transition-state theory on r²SCAN+rVV10 run on amorphous SiO2 with a methylated surface, used as a model of SiOCH, having 2.8 Si-CH3 and 1.4 OH per square nanometer, reaction O-H* + MoO2Br2 → O-MoO2Br* + HBr, 1.45 nm² cell, gas at 10 Pa (remark: this method missed its lab check on sticking probabilities; one patch of a glass that a learned potential made; the slab may have a lower form) finished: Arrhenius activation energy Ea with the adsorbed state as initial state, T = 250 °C = 0.73 eV, log10 of the frequency factor for reaction of the adsorbed molecule in s⁻¹ at 250 °C = 12.3, log10 of the first-order rate constant for reaction of the adsorbed species, in s⁻¹, at 250 °C = 5.2, log10 of the backward rate constant (s⁻¹) at 250 °C = 7.3, log10 of the reaction probability at 250 °C = -6.5